First-principles data

NaCsGeF6 [F-43m] by HSE -> calculated band gap 8.39 eV